- adatom-reconstructed clean Ge(111)-2×2, reaction Si(SiH3)4(g) → Si(SiH3)3* + SiH3* (dissociative adsorption; Si(SiH3)3 goes to the Ge adatom and SiH3 to the Ge rest atom) at an adatom and the nearest rest atom (bare Ge and bare Ge), 1.66 nm² cell: r²SCAN+rVV10 Si-Ge distance at the transition state (a bond that the reaction forms, shorter of two) 2.73 Å, Si-Ge distance at the transition state (a bond that the reaction forms, longer of two) 2.74 Å, Si-Si distance at the transition state (a bond that the reaction breaks) 2.57 Å, lower bound on the transition state's imaginary frequency 127 cm-1